Compound & Symmetry & Case & Method & Remark & Result \\
\hline
MgIn2HfO6 & R3, rhombohedral & - & HSE06 & - & lattice parameter a 5.384 angstrom; length of lattice vector c 14.42 angstrom; density ρ 7.272 g/cm^3; average nearest-neighbour interatomic distance 2.068 angstrom; shortest center-to-vertex distance in the Mg coordination polyhedron 2.071 angstrom; largest Mg–ligand distance in the first coordination shell 2.205 angstrom \\
GaAl2BP4 & Pm & - & HSE06 & - & lattice parameter a 5.286 angstrom; lattice constant b 3.667 angstrom; length of lattice vector c 7.429 angstrom; density ρ 2.980 g/cm^3; average nearest-neighbour interatomic distance 2.179 angstrom; β (conventional cell) 90.09 degrees \\
RbKBaSnI6 & R3 & - & PBEsol & - & mean high-frequency relative permittivity 3.981; zero-frequency electronic refractive index (directional average) 1.995; double refraction (n_e − n_o) 0.001 \\
La3O4At & P4/mmm & - & PET-MAD-S 1.6 (machine-learned potential) & - & Voigt–Reuss–Hill shear modulus 30.49 GPa; E_VRH 76.12 GPa; stiffness matrix element C11 121.8 GPa; stiffness matrix element C12 51.10 GPa; stiffness matrix element C13 23.07 GPa; stiffness matrix element C33 58.21 GPa \\
Mg3AgCu2 & P4/mmm, tetragonal & - & PBEsol & without LO-TO splitting & highest-frequency Γ mode without LO–TO splitting 283 1/cm \\
WNi2 & Immm, orthorhombic & - & r2SCAN+rVV10 & - & density of states within about 0.2 eV of the Fermi energy 0.562 states/eV per atom; mean Fermi velocity ⟨v_F⟩ 4.375 10⁵ m/s; orientationally averaged unscreened plasma frequency 5.328 eV; product of resistivity and electron mean free path, averaged over directions 9.137 10⁻¹⁶ Ω m² \\
berndtite (tin disulfide) & P-3m1, trigonal & +1.5% shear, axes [0001] and [11-20] & LDA & doubtful: it relaxed to a cell whose proportions differ from the given one's by over 8% & E_strain 0.258 meV per atom; shear stress component 0.238 GPa \\
Ca2ScTaO6 & R-3 & - & MS0 & - & m_h* (harmonic average over directions) 0.768 m_0 \\